Simulation summary

Formula	Space group	System	Theory	Result
GaNi2LaSb	P4/nmm	-	r2SCAN	states at the Fermi level per eV per atom of its element (La 5d) 0.65; states at the Fermi level per eV per atom of its element (La 4f) 0.076; states at the Fermi level per eV per atom of its element (Ni 3d) 0.53; states at the Fermi level per eV per atom of its element (Ga 4s) 0.028; states at the Fermi level per eV per atom of its element (Ga 4p) 0.43; states at the Fermi level per eV per atom of its element (Sb 5s) 0.023
Ba2PbWO6	C2/m	-	r²SCAN + spin-orbit coupling	r2SCAN gap with the coupling 1.96 eV
AgBa2N	R3m	-	r²SCAN+rVV10	calculated band gap 0.68 eV
ZnCo6Fe	P-6m2	-	r2SCAN	reflectance (450 nm) 66 %; reflectance (550 nm) 64 %; reflectance (633 nm) 62 %; reflectance (650 nm) 62 %
NaMn(SCN)3·3H2O	P-3	-	r²SCAN+rVV10	mean Bader charge (S) 0.17 e
Sn2Al4Ca3	P-62m	-	r2SCAN	states at Fermi level with spin-orbit coupling 0.33 per eV per atom
CaSe2O5	C2/c	-	r2SCAN	distance to the next valence band 0.11 eV
Gd3Si2O6Cl5	C2/m	-	r2SCAN	magnetic moment 0.00 μB/atom
MnCuRb2Br6	I4/mmm	-	HSE06	calculated least direct gap 1.15 eV
Ga2Rh2Sr3	Pbcm	-	r2SCAN	field gradient Vzz (Rh) -8.48 ×10²¹ V/m²; field gradient's asymmetry (Rh) 0.63
Y5Sc4Pd4	I4/m	-	r2SCAN	states at the Fermi level 1.02 per eV per atom
NiZr4Ge	I422	-	r2SCAN	volume 19.3 Å³/atom
MgScY	Cmcm	-	r2SCAN	electrons per atom (filled shells, Y 4d) 2.5; band centre from the Fermi level (filled shells, Y 4d) -1.09 eV; electrons per atom (filled shells, Sc 3d) 1.8; band centre from the Fermi level (filled shells, Sc 3d) -0.87 eV
PtPdRuTa	Pmmm	-	r2SCAN	colour CIELAB (L*) 83; colour CIELAB (a*) -1; colour CIELAB (b*) 2; colour CIELAB (C*) 2
MoSbO5	P21/c	-	HSE06	calculated band gap 2.35 eV
L21 MnRh2Sb	-	-	r2SCAN	site moments (Rh) 0.64 μB; site moments (Mn) 4.08 μB; site moments (Sb) 0.05 μB
MoTh3N6	Cmc21	-	r²SCAN shifted to the HSE06 gap	refractive index at long wavelengths 2.67; electronic permittivity 7.12; refractive index at 589 nm 2.82; birefringence at long wavelengths 0.075; birefringence at 589 nm 0.089; Abbe number 14
Zn7Ir4La3	C2/m	193Ir Mössbauer effect	r2SCAN	mean isomer shift against Ir metal 1.07 mm/s
ZnCuNiNb	P4mm	-	r2SCAN	absorption of a small sphere in water (400 to 700 nm) 17 μm²/μm³; absorption of a small sphere in water (700 to 1350 nm) 4.5 μm²/μm³
alpha-oxalic acid (C2H2O4)	-	-	r²SCAN+rVV10	elastic constant (C11) 40.7 GPa; elastic constant (C12) 19.0 GPa; elastic constant (C13) 16.3 GPa; elastic constant (C22) 49.1 GPa; elastic constant (C23) 9.6 GPa; elastic constant (C33) 35.8 GPa
YAg2Sn2	I4/mmm	-	r2SCAN	volume 23.4 Å³/atom
N3H12Ga2P3O12	C2/c	-	r2SCAN	formation energy -1.47 eV/atom
Al2Ca2Se5	P-3m1	-	r²SCAN + spin-orbit coupling	valence spin splitting 0.00 meV; valence spin splitting coefficient α 0.00 eV Å; conduction spin splitting 0.00 meV; conduction spin splitting coefficient α 0.00 eV Å
C12H17IO3	P21	-	r²SCAN+rVV10 shifted to the HSE06 gap	onset of direct absorption at 1 per μm 4.75 eV; calculated onset above band gap 0.16 eV; onset of direct absorption at 10 per μm 5.51 eV; direct absorption at 589 nm 0.00 per μm; efficiency of an ideal solar cell 0.5 μm thick by direct absorption 0.0 %